First-principles data

According to DFT (r2SCAN), a neutral N vacancy (site 1 of 8) in InGaAl2N4 [Pm] (32-atom cell) (remark: doubtful: the moment doesn't fit the electron count, so bands are partly filled on this k-mesh) has a computed maximum gap around the Fermi energy of 2.154 eV and a computed occupied-unoccupied gap of 0.000 eV. According to DFT (r2SCAN), a Mn-for-Rh substitution in NiRh$_2$ScB [P4/mmm, No. 123] (substitution level 1/12) has a density of states within about 0.4 eV of the Fermi energy of 0.224 states/eV per atom, a spin polarization near the Fermi level of -33.06 %, a net μ$_{spin}$ per cell of 2.204 μ_B and a maximum local spin moment of 2.585 μ_B. According to DFT (PBEsol), Mo2As2P [Imm2] has a computed energy band gap of 0.0 eV. At the optPBE-vdW level, a Cu-for-Hf substitution in rock-salt HfN [Fm$\bar{3}$m, No. 225] (substitution level 1/27) (remark: doubtful) shows a substitution energy E$_{sub}$ of 3.5 eV. At the r²SCAN+rVV10 level, an As-for-S substitution (next to 3 Cd and 1 Mg) in HgCd$_3$Mg$_2$S$_6$ [Cm, No. 8] (substitution level 1/18) (remark: doubtful: it includes the strain energy of another functional's geometry) shows a substitution energy E$_{sub}$ of 2.9 eV. At the DFT (PBEsol) level, a neutral vacancy on the Mn sublattice in MnCrNb$_2$ [P4/mmm, No. 123] (32-atom supercell, elemental reference states) shows an energy of formation of 2.3 eV. At the r²SCAN+SOC level, the (11-20) surface of HfZr2TiN4 [P-6m2] (7.7 Å film) shows a density of states within about 0.2 eV of the Fermi energy of 0.469 states/eV per atom. At the PBEsol+DMFT level, VHf$_3$S$_8$ [P2/m, No. 10] shows a long-time d-shell moment in the paramagnet (maximum over sites) of 1.044 μ_B and a largest instantaneous d-shell magnetic moment of 1.906 μ_B.